Within PET-OMat-S (machine-learned potential), Mn8Cr (I4/mmm) is found to have an elastic constant C44 of 132.2 GPa, a Poisson's ratio (Hill average) of 0.287, a longitudinal speed of sound in a polycrystal of 5.018 km/s, a transverse speed of sound in a polycrystal of 2.743 km/s and an elastic Debye temperature of 409.8 K.